Calculated properties

formula; symmetry; system; method; remark; result
GeBrI; -; 2D sheet; LDA; doubtful; valence band maximum below the vacuum level 6.68 eV
ZrScRu6C2; P4/mmm; 2 + 2 superlattice; GGA-PBEsol; -; calculated VBM–CBM gap 0.00 eV
Tl2TeCl6; Fm-3m; -; GW (G0W0 from PBE); -; calculated VBM–CBM gap 3.32 eV
InI; Cmcm; -; LDA; doubtful; hole effective mass (harmonic mean over directions) 0.198 mₑ